Ag3Se2TaTe2 in No. 35
functional: HSE03
theoretical bandgap energy: 1.8 eV